DFT results

r2SCAN+rVV10 on rev-vdW-DF2 geometries predicts that an ordered monolayer of the alcohol C4H10O (R-OH → RO* + ½ H2, R = butyl) on clean copper (111) surface (molecular coverage 3.64 nm⁻², 1 per periodic cell) (remark: this kind of calculation missed its lab check; such changes were mostly too negative) has a work function shift ΔΦ on coating of -1.54 eV.
optB88-vdW on rev-vdW-DF2 geometries predicts that an ordered monolayer of the thiol C11H22S (R-SH → RS* + H*, R = undec-10-enyl, H* on a surface anion) on clean alpha-Al2O3 (0001) (molecular coverage 5.11 nm⁻², 1 per periodic cell) (remark: this kind of calculation missed its lab check; such changes were mostly too negative) has a vacuum level shift ΔE_vac on coating, excluding band bending of 0.85 eV.
BEEF-vdW on rev-vdW-DF2 geometries predicts that an ordered monolayer of the sulfonic acid C8H18O3S (R-SO3H → RSO3* + H*, R = octyl, H* on a surface anion) on (-111) face of bare monoclinic HfO2 (molecular coverage 2.29 nm⁻², 1 per periodic cell) (remark: this kind of calculation missed its lab check; such changes were mostly too negative) has a vacuum level shift ΔE_vac on coating, excluding band bending of -1.27 eV.
rev-vdW-DF2 gives an ordered monolayer of the amine C6H7N (R-NH2 → RNH2*, R = phenyl) on clean tungsten (110) surface (molecular coverage 4.72 nm⁻², 2 per periodic cell) (remark: this kind of calculation missed its lab check; such changes were mostly too negative) a work function shift ΔΦ on coating of -2.50 eV.